r²SCAN predicts that SiGe (F-43m) with Se replacing 3.12% of the Ge atoms (7.3×10²⁰ cm⁻³) (periodically doped ordered alloy, neutral impurities, r2SCAN cell parameters from before doping) (remark: not checked against measurements) has a mean normal strain (εxx + εyy + εzz)/3 on freeing the cell of 0.109 %, a lattice strain Δa/a0 normalised by the number of dopant atoms per unit volume of 1.49 Å3 and a calculated bandgap variation arising from impurity-induced lattice strain alone of 0.005 eV.
r²SCAN gives an O atom (bonded to 3 In and 1 Zn; 3.06 Å from the defect) at interstitial H (charge -1; as H on metal; nearest metals In at 1.8 Å, In at 1.9 Å, Zn at 2.9 Å, In at 3.0 Å and In at 3.2 Å) in amorphous In-Zn oxide (In:Zn = 2:1) (remark: such values missed their lab check; a learned potential made the glass; usually not the lowest form at this charge; the sign means little, as η is near 1) an oxygen-17 quadrupolar coupling C_Q of -1.44 MHz and an electric field gradient asymmetry parameter of 0.98.
LAK on r²SCAN geometries gives a Zn atom (bonded to 4 O; to 3 O without the defect; 3.52 Å from the defect) at interstitial H (charge -1; as a hydroxyl; nearest metals Zn at 2.4 Å, Zn at 2.5 Å, Zn at 2.6 Å, Zn at 2.8 Å and In at 3.3 Å) in amorphous In-Zn mixed oxide with a molar In-to-Zn ratio of 1:1 (remark: such values missed their lab check; a learned potential made the glass; it may ionize in a larger cell; metals trap two of the electrons, and in HSE06 such forms are almost never as stable as charge +1) an electric quadrupole interaction constant C_Q(⁶⁷Zn) of 35.7 MHz.
RPBE//rev-vdW-DF2 predicts that the dissociation of adsorbed SiH2I2 into adsorbed SiH2I and I on the Co/Si-terminated CoSi2(110) surface (remark: not checked against measurements) has a ΔEr (each adsorbed species calculated separately) of -0.98 eV.
GGA-PBEsol gives the band of the bend of IrH bonded to 9 Ir (2 modes per cell) at the reacting site after the step OH* → O* + H* (earlier: OH is adsorbed alone) on clean Ir(111) (simulation cell of 1.0 nm²) (remark: not checked against measurements; the product may have lower forms) an absolute IR intensity A per cell (E-field perpendicular to the surface) of 0.0 km/mol.
rev-vdW-DF2 predicts that an ordered monolayer of the alkene C8H8 (Si-H* + R-CH=CH2 → Si-CH2CH2R*, R = phenyl) on H–Si(110) (one H on each surface Si) (surface density 4.79 molecules per nm², 2 in each cell) (remark: this kind of calculation missed its lab check) has a z_max(molecules) − z_max(uncoated surface), excluding H atoms of 6.9 Å.
DFT-LDA gives sphalerite-type ZnO with La occupying 12.5% of the cation sublattice and compensating vacancies occupying 6.25% of it (fully relaxed Zn39La6O48 supercell, one special quasi-random structure) (remark: not checked against measurements) an energy relative to the wurtzite-type (B4) structure of 17.2 meV per formula unit.
DD-PBE0 on HSE06 geometries gives the O_N-V_B complex in h-BN (at the measured lattice, charge 0, spin 1, about C2v symmetry, nucleus: N with 3 B at 1.44 to 1.46 Å, 2.37 Å from the atom with the most spin, mean of 2 alike) a ¹⁴N isotropic hyperfine coupling constant of 7.22 MHz, an axial part b of the ¹⁴N hyperfine interaction (A∥ = a_iso + 2b) of 1.40 MHz, a ¹⁴N nuclear quadrupole coupling constant of 0.40 MHz and an atomic spin population (Voronoi partitioning) of 0.043 electrons.
GGA-PBEsol gives the In solute atom at the (111) surface of Al in Fm-3m (In substituting for a surface-layer Al atom at the foot of the close-packed B-type step (triangular microfacet) on unreconstructed vicinal (332), terrace width 13.1 Å, one In per 8.5 Å of step) (remark: converged only to about 0.04 eV) a WF shift vs. the pristine surface of -0.04 eV.
r²SCAN on HSE06 geometries gives the Nb_Hf-Si_Hf complex in baddeleyite-type HfO2 (charge 0, spin 1/2, about C1 symmetry, nucleus: Hf with 7 O at 2.06 to 2.24 Å, 3.42 Å from the atom with the most spin) (remark: hardly checked against measurements for such a metal; the isotropic part lacks core polarization) an isotropic hyperfine coupling constant of ¹⁷⁷Hf of 20.0 MHz and a dipolar ¹⁷⁷Hf hyperfine coupling constant T (A∥ = a_iso + 2T) of -0.43 MHz.
HSE predicts that a Si vacancy near the interface of Si2N2O on Si(001) (3.5 Å into the Si from interface 2, at a site bonded to 4 Si) (remark: one site in one model) has an integrated spin density in charge state 0 of 0.00 Bohr magnetons and a shortest Si···Si separation across the vacancy, charge state 0 of 2.44 Å.
r²SCAN+rVV10 with PBEsol's Born charges and ε∞ gives perovskite (KTaO3)_8 containing 4 substitutional Nb at Ta positions (single special quasirandom structure, zero stress, SG Cc, pseudocubic a ≤ b ≤ c, monodomain, 0 K, clamped) (remark: this method missed its lab check; the cell is polar, so this may be a frozen ferroelectric's response; the soft mode is very sensitive to the pseudopotentials) an avg. static dielectric constant κ of 106, an εs along a of 108, a b-axis static dielectric constant of 104 and a static dielectric tensor component εcc of 104.
transition-state theory on HSE06-D3(BJ)//r²SCAN+rVV10 gives the ligand transfer F* + CCl4 → Cl* + CFCl3, which hands Cl to a top Al atom (originally bonded to 2 O and 2 F) on α-Al2O3(0001) slab with a fluorinated surface holding 10.2 F per nm² (cell area 1.37 nm²) (remark: r2SCAN+rVV10 missed its lab check on barriers; the starting site has a lower form) a log10 of the rate per vacant site in s⁻¹ for barrier crossing from the gas phase, 1 Torr and 150 °C of -0.3, a log10 of the rate per vacant site in s⁻¹ for barrier crossing from the gas phase, 1 Torr and 250 °C of 0.1, a log10 of the rate per vacant site in s⁻¹ for barrier crossing from the gas phase, 1 Torr and 350 °C of 0.4, a log10 of the first-order rate constant in s⁻¹ for reaction of the adsorbed reactant at 150 °C of 6.5, a log10 of the first-order rate constant in s⁻¹ for reaction of the adsorbed reactant at 250 °C of 7.5 and a log10 of the first-order rate constant in s⁻¹ for reaction of the adsorbed reactant at 350 °C of 8.3.
r²SCAN on r²SCAN+rVV10 geometries gives an N atom (in C12H33HfN4, which has no bond to the surface; bonded to H, 2 C and Hf) of reacted Hf(NEtMe)4 (turned into C12H33HfN4 (with H from the slab, with no bond to the surface)) on Ru(0001) slab with H adatoms in threefold fcc sites at full monolayer coverage (surface coverage 0.63 nm⁻²) (remark: other products may be lower) a ground-state Bader charge of N of -1.23 e.
r²SCAN+rVV10 on rev-vdW-DF2 geometries gives an ordered monolayer of the carboxylic acid C7H6O2 (R-COOH → RCOO* + ½ H2, R = phenyl) on bare Pd(111) (5.09 molecules per nm², 2 per cell) (remark: not checked against measurements; r2SCAN+rVV10's magnetism here may be an artefact; without spin, though the layer may be magnetic) a ΔE_rxn per molecule (vs uncoated surface + gas, negative if favourable) of -0.86 eV.
LAK with a full core hole on r²SCAN geometries predicts that an O atom (neighbours In at 2.13 Å (which has 5 O), In at 2.16 Å (6 O), In at 2.21 Å (6 O), In at 2.35 Å (5 O)) in amorphous In-Ga-Zn-O (In:Ga:Zn = 3:2:1) (non-defective cell, melt-quench realization 4, spectrum broadened by 1 eV, photon energies calibrated using the experimental ZnO peak) (remark: such values missed their lab check; a learned potential made the glass) has an oxygen K-edge XAS onset (0.25 Mb cross-section threshold) of 531.55 eV, a centre of gravity of the oxygen K-edge X-ray absorption spectrum over 528–548 eV of 538.17 eV, a photon energy of the 1st of 4 absorption maxima at the oxygen K edge of 533.1 eV, an O K-edge absorption peak energy (2nd of 4 peaks) of 536.4 eV, a photon energy at the 3rd of 4 O K-edge absorption maxima of 538.5 eV and an energy of the 4th of 4 peaks in the oxygen K-edge X-ray absorption spectrum of 543.6 eV.
HISS gives a single Si vacancy in the near-interface region of HfO2 on (001)-oriented Si (1.6 Å into the Si from interface 2, the lower (001) face of Si against HfO2, at a site bonded to 4 Si, Fermi level at the VBM of Si, against Si) (remark: one site in one model; a nearby site is lower; a lower state of another sort isn't counted; includes a wider rearrangement of the stack; not converged with the cell's size; not checked against measurements) an E^f (q = 0) of 3.20 eV.
LC-ωPBE-D3(BJ)/SMD//B3LYP-D4 gives HCl + Sn(OH)(OSnOH) → SnCl(OH) + Sn(OH)2 (in water) (in pure water, 1 M undissociated molecules, continuum solvation only) (remark: checked against only a few measurements) a change in Gibbs energy on reaction at 25 °C of -74.8 kJ mol⁻¹.
optB88-vdW//rev-vdW-DF2 predicts that SiCl3CH3(ads) → SiCl2CH3(ads) + Cl(ads) on C54-TiSi2(131) (Si/Ti termination, a < b < c) (remark: not checked against measurements) has a ΔEr (each adsorbed species calculated separately) of -2.12 eV.
RPBE on r²SCAN geometries predicts that the point defect Pd_Mo in Mo2C in Pbcn (remark: not checked against measurements) has a solution energy of Pd relative to bulk Pd and bulk Mo of 1.51 eV.
GGA-PBEsol gives the Pb solute atom at the (111) surface of Cu in Fm-3m (stepped (557) surface, no reconstruction, close-packed A steps, one topmost-layer Cu in the middle of the 12.4 Å wide terrace replaced by Pb every 7.6 Å along the step direction) a height h above the ideal (unrelaxed) terrace of 0.83 Å and a nearest Pb–Cu separation of 2.70 Å.
DD-r²SCAN gives the point defect Ta_Zr in baddeleyite (ZrO2) (net magnetization 0 μB (q = +1), 1 μB (q = 0)) (remark: such values missed their lab check) a vertical PL energy, conduction band electron captured by the defect at q = +1 of 0.25 eV and a vertical optical transition energy for electron ionization at q = 0 of 1.95 eV.
TASK predicts that an O vacancy with added S near the interface of amorphous SiO2 on amorphous InGaZnO4 (1.3 Å into the amorphous InGaZnO4 from interface 1) (remark: one site in one model; a metastable level in HSE06; includes a wider rearrangement of the stack; an unsure charge correction; the same calculation in HSE06 missed its lab check) has an Et − Ev (+4/+3), a-InGaZnO4 of 1.43 eV.
HSE06 on r²SCAN+rVV10 geometries gives Na-substituted wurtzite Zn0.67Mg0.33O, 8.33% on cation sites, with 4.17% of O sites vacant to compensate (unstressed, one Zn28Mg16Na4O46 SQS, uniform polarity inversion across the flat-layer hexagonal state) (remark: not checked against measurements) a ferroelectric switching barrier of 62.2 meV per formula unit.